anatase TiO2:Ce (I41/amd) with Ce_Ti on 6.25% of Ti sites, 1.8×10²¹ cm⁻³, periodic dopants in the neutral charge state, lattice vectors of the r2SCAN-relaxed undoped host, spin-orbit effects omitted; HSE06 on r2SCAN geometries (remark: not checked against measurements); CB velocity ratio (doped/undoped, corrected for zone folding, at the EF expected for 1 e⁻ per dopant) 0.97; Bloch character of the unfolded conduction band at the filling level for one electron per dopant atom 85 %; relative Ce weight in conduction-band states at the one-electron-per-dopant filling level 6.1 %; host CB weight on the substitution site before doping (at EF for one electron per dopant) 6.0 %
monolayer HfSe2 on a polar monolayer of α-In2Se3-type In2Te3, 2×2 on √3×√3 cells, rotated by 30°, the polar layer strained to fit, the polar layer's dipole towards HfSe2, which lies on its fourfold side; rev-vdW-DF2 (remark: not checked against measurements; rough, as the gap is nearly or fully closed); absolute VBM position (referenced to the vacuum above) -5.191 eV; CBM energy referenced to the top-surface vacuum level -5.193 eV
α-cristobalite SiO2(101) with 4.9 single silanols per nm², reaction O-H* + CrCp2 → O-Cr(C5H5)* + CpH (first ligand exchange), 1.63 nm² cell; rev-vdW-DF2//r2SCAN+rVV10 (remark: not checked against measurements); adsorption energy prior to reaction, negative for binding -0.61 eV; reaction energy ΔE, separated reactants → separated products 1.01 eV; energy change from the separated reactants to the separated products, at the energetically preferred site found 0.44 eV; reaction energy excluding product desorption (separated reactants to adsorbed products) -0.44 eV; energy of desorption of the gaseous product 1.45 eV
reaction Rh(Cp)* → Rh(cyclo[CCHCHCHCH])* + H* on Rh(100); harmonic transition-state theory on optB88-vdW//rev-vdW-DF2 (remark: the same calculation in rev-vdW-DF2 missed its lab check on barriers; an adsorbate's ring lies on the surface, and has nearly left its metal); base-10 logarithm of the per-site reverse rate constant in s⁻¹ at 300 °C and unit coverages 4.5
rhombohedral LaAlO3 (space group R-3c), vacancy of O, net spin 1 μB at charge +1 and 0 μB at charge 0; HSE06 (remark: such values missed their lab check); luminescence band width at 0 K for capture of a hole by the defect with charge 0 0.56 eV
a 4-atom Mn cluster on bare Si(100), with buckled dimers (p(2×2)), lowest flat-lying form; r2SCAN+rVV10 (remark: its magnetic state differs between methods; the flat form isn't level); minimum Mn-Mn interatomic distance in the cluster 2.67 Å; shortest distance to a surface Si atom 2.41 Å; net Bader charge of the cluster 2.15 e; total Hirshfeld spin moment of the cluster 0.3 Bohr magnetons; cluster–support adhesion energy, E_adh (gas-phase cluster fixed in the adsorbed geometry as reference, positive for binding) 10.16 eV
bare Co(0001), surface Co atom (bonded to 9 Co, and to 2 C of the adsorbate; 0.1 Å above the adsorbate-free surface's top heavy atom) beside intact adsorbed CoCp2, coverage 1.19 per nm²; r2SCAN+rVV10 (remark: partly dissociated, with a bond stretched by over 18%; at best metastable, as a reacted form is lower); Co-Co bond length (min) 2.45 Å; length of the longest cobalt–cobalt bond 2.52 Å; shortest Co–C bond length to the adsorbate 2.33 Å; longest surface–adsorbate Co–C bond 2.40 Å
H-covered diamond(111) at 1 monolayer (H : top C = 1:1), etch step (*C)2CH2 → the surface without it + CH2(g) (CH2 leaving; once the site has reacted with 1 H2), 0.88 nm² slab model; r2SCAN+rVV10; μ⊥(TS) − μ⊥(initial surface) per cell, positive toward the vacuum -0.21 e Å; outward dipole difference per cell, μ_final − μ_initial, between the surfaces after and before the step, with any gaseous product desorbed -0.02 e Å
the reaction CH3CH(CH3)OH* → CH3CH(CH3)O* + H* on Mo(110) precovered with 2.3 (EtCp) per nm², 1.75 nm² cell; harmonic transition-state theory on optB88-vdW//rev-vdW-DF2 (remark: the same calculation in rev-vdW-DF2 missed its lab check on clean surfaces' barriers; may be too fast, as any rise to the separated fragments isn't counted); log10(kf/s⁻¹) at 200 °C 11.2; log10(kf/s⁻¹) at 300 °C 11.5; log10(kf/s⁻¹) at 400 °C 11.7
a-In-Zn-O (cation ratio In:Zn = 5:1), In atom (bonded to 5 O and 1 H; to 5 O without the defect; 1.80 Å from the defect) at an O vacancy holding one H (charge +1; as H on metal; the missing O was bonded to 3 In and 1 Zn; nearest metals In at 1.8 Å, In at 2.0 Å, Zn at 2.2 Å, In at 2.4 Å and In at 3.4 Å); r2SCAN (remark: not checked against measurements; a learned potential made the glass; includes a lasting rearrangement of the glass; without the cell's charged background, about 0.2 eV higher per unit of positive charge; with the core hole its sign may differ); initial-state chemical shift of the In 1s binding energy from its mean in the defect-free film 0.31 eV; ΔEB(In 1s, initial state) with respect to the same site in the defect-free cell 0.11 eV
wurtzite AlN (space group P6_3mc), oxygen-gallium pair (O_N–Ga_Al), charge 0, spin 1/2, about Cs symmetry, nucleus: Al with 4 N at 1.87 to 1.90 Å, 3.09 Å from the atom with the most spin, mean of 2 alike; HSE06 (remark: this charge is never the stable one); e²qQ/h of ²⁷Al 2.00 MHz; asymmetry parameter of the electric-field-gradient (EFG) tensor 0.29; Voronoi spin population of the atom 0.010 electrons; site-projected net spin of s character (PAW sphere) 0.002 electrons; p-orbital spin population in the atom's PAW sphere 0.002 electrons; atomic d spin population ρd (PAW sphere) 0.002 electrons
S-substituted reconstructed clean monoclinic HfO2(001), with 8.5 S per nm² on O sites, recoil ejection of Hf from the surface, kick along the outward normal to the Hf atom, which has 2 Hf-O and 4 Hf-S bonds to the surface and lies 1.38 Å below the highest atom, 1.06 nm² cell at 0 K, one trajectory after a recoil of 14.1 eV, the departing fragment being the kicked atoms with any ligands that hung on them, less any that have broken away; r2SCAN molecular dynamics (remark: may be off, as the trajectory didn't conserve energy well); magnetization inside the outgoing fragment's atomic spheres at 14.71 fs 0.00 Bohr magnetons; magnetization inside the outgoing fragment's atomic spheres at 27.79 fs 0.00 Bohr magnetons; magnetization inside the outgoing fragment's atomic spheres at 45.26 fs 0.00 Bohr magnetons; magnetization inside the outgoing fragment's atomic spheres at 63.25 fs 0.00 Bohr magnetons; magnetization inside the outgoing fragment's atomic spheres at 81.25 fs 0.00 Bohr magnetons; magnetization inside the outgoing fragment's atomic spheres at 102.25 fs 0.00 Bohr magnetons
*CH2CC(O)O + *O → *CHCC(O)O + *OH on Ir(100); harmonic transition-state theory on optB88-vdW//rev-vdW-DF2 (remark: the same calculation in rev-vdW-DF2 missed its lab check on barriers); log₁₀(k1/s⁻¹), forward step, per site with θ = 1 for each adsorbed reactant, T = 200 °C 1.4; log₁₀(k1/s⁻¹), forward step, per site with θ = 1 for each adsorbed reactant, T = 300 °C 3.2; log₁₀(k1/s⁻¹), forward step, per site with θ = 1 for each adsorbed reactant, T = 400 °C 4.6; base-10 logarithm of the per-site reverse rate constant in s⁻¹ at 300 °C and unit coverages 1.8
H in place of one Si atom 2.1 Å below the Ru/Si-terminated CsCl-type RuSi(110) surface, H sits at the side of the vacancy, whose formation is included; RPBE on rescaled rev-vdW-DF2 geometries (remark: the same calculation in rev-vdW-DF2 missed its lab check on pure metals); substitutional energy of H in place of Si (H from ½ H2 gas, Si to bulk Si) 1.93 eV; segregation energy relative to the equivalent site 4.2 Å below the surface (negative if this site is favored) 0.13 eV
amorphous In-Ga-Zn oxide (In:Ga:Zn = 1:3:2), O atom (bonded to 1 In, 1 Ga and 2 Zn; 2.87 Å from the defect) at interstitial H (charge +1; as a hydroxyl; nearest metals Ga at 2.4 Å, Zn at 2.6 Å, In at 3.0 Å, Ga at 3.1 Å and Zn at 3.3 Å); r2SCAN (remark: such values missed their lab check; a learned potential made the glass); C_Q (e²qQ/h) of ¹⁷O 1.69 MHz; EFG tensor asymmetry 0.51
monoclinic O2Zr (space group P2_1/c), germanium-carbon pair (Ge_Zr–C_O), -1 charge state, spin-1/2, at the O site with 4 Zr neighbors at an average distance of 2.21 Å, near-C1 symmetry; PBEsol on HSE06 geometries (remark: this charge is never the stable one); total carbon spin population 0.67 electrons; total germanium spin population 0.00 electrons; total oxygen spin population 0.22 electrons; total zirconium spin population 0.11 electrons
bare RuAl(110), ordered monolayer of the carboxylic acid C3H6O2 (R-COOH → RCOO* + ½ H2, R = ethyl); BEEF-vdW on rev-vdW-DF2 geometries (remark: not checked against measurements; r2SCAN+rVV10's magnetism here may be an artefact; a small difference, which magnifies errors); reaction energy per additional molecule as coverage goes from 3.19 to 3.99 nm⁻² (negative if favourable) -1.2 eV; reaction energy per additional molecule as coverage goes from 3.99 to 5.32 nm⁻² (negative if favourable) -1.2 eV
bilayer of HfSSe (Se-Hf-S from the bottom) on HfSSe (S-Hf-Se from the bottom) in AbC CbA stacking, site order: bottom to top, uppercase = anion; LDA (remark: not checked against measurements); total energy relative to the AbC AcB stacking 62.94 meV per unit cell; interlayer spacing d (between the facing atomic planes) 3.538 Å
amorphous Ga2O3, Ga atom (bonded to 4 O at 1.80 to 1.86 Å), defect-free, quenched sample 8; r2SCAN with semicore states (remark: such values missed their lab check; a learned potential made the glass); ⁷¹Ga quadrupolar coupling constant C_Q -21.6 MHz
ScF3(100) at its fivefold site, reaction Sc* + F* + iPrOH(g) → Sc(OiPr)* + HF(g) at a top Sc atom (originally bonded to 5 F), 1.62 nm² cell; ωB97M-V//r2SCAN+rVV10 (remark: not checked against measurements; includes a rearrangement of the surface); reaction energy of the ligand's uptake 0.22 eV
amorphous InGaZnO4 surface with 6.9 OH groups per nm², band of the bend of NH bonded to C and Si (the lower in wavenumber of 2 such; one mode per cell) at the reacting site before the step O-H* + O-SiH2(NHtBu)* → (O)2SiH2* + tBuNH2 (earlier: SiH2(NHtBu)2 binds at O-H and loses NHtBu as tBuNH2), A_cell = 1.2 nm²; rev-vdW-DF2 (remark: such values missed their lab check in r2SCAN+rVV10; one small patch, and a learned potential made the glass); harmonic vibrational frequency 859 cm-1
a bilayer of GaSe-type GaInTe2 (Te-In-Ga-Te from the bottom) on GaSe-type GaInTe2 (Te-Ga-In-Te from the bottom) in AbbA CbbC stacking, sites lettered from the bottom, anions in capitals; optB86b-vdW (remark: not checked against measurements); interlayer shear mode (SM) frequency for rigid layers 13.0 cm-1; layer-breathing mode (LBM) frequency for rigid layers 20.3 cm-1
vapor-phase conversion of Ti(CH3)3F and Al(CH3)3 into Ti(CH3)4 and Al(CH3)2F by exchange of ligands; collision-limit rate theory on ωB97M-V//ωB97X-D3(BJ) (remark: not checked against measurements; no saddle was found, and the real rate may be far lower); upper limit to log₁₀ k at 100 °C (high-pressure limit, k in cm³ molecule⁻¹ s⁻¹) -13.8; upper limit to log₁₀ k at 200 °C (high-pressure limit, k in cm³ molecule⁻¹ s⁻¹) -12.8; upper limit to log₁₀ k at 300 °C (high-pressure limit, k in cm³ molecule⁻¹ s⁻¹) -12.2; upper limit to log₁₀ k at 400 °C (high-pressure limit, k in cm³ molecule⁻¹ s⁻¹) -11.7
amorphous Ga-Zn oxide (Ga:Zn = 1:2), O atom (bonded to 1 Ga and 2 Zn; 3.47 Å from the defect) at an O vacancy (charge +2; the missing O was bonded to 1 Ga and 3 Zn; nearest metals Zn at 2.5 Å, Zn at 2.7 Å, Zn at 2.8 Å, Zn at 2.9 Å and Ga at 3.0 Å); HSE06 on r2SCAN geometries (remark: such values missed their lab check; a learned potential made the glass; includes a lasting rearrangement of the glass); C_Q (e²qQ/h) of ¹⁷O 5.12 MHz